Calculations on a C atom (in C7H20NSi, which has no bond to the surface; bonded to 3 H and C; one of 2 alike) of reacted SiMe3(NEt2) (turned into C7H20NSi (with H from the slab, with no bond to the surface)) on SiO$_{2}$ (amorphous, 4.1 surface OH per nm²) (coverage 0.69 per nm²) with HSE06 ΔSCF on r2SCAN+rVV10 geometries (remark: not checked against measurements; one small patch, and a learned potential made the glass; the surface is metastable, as it has a lower form; other products may be lower) yield a core-level C 1s binding-energy shift (relative to C bonded to 3 H and C in gaseous SiMe3(NEt2)) of 0.85 eV.